Calculated properties

inverse spinel CuFe2O4 (Imma, #74) by RPBE => atomic volume 11.1 Å³/atom
δ′-LiAl3 (Pm-3m, #221) by PBE0 => atomic volume 16.2 Å³/atom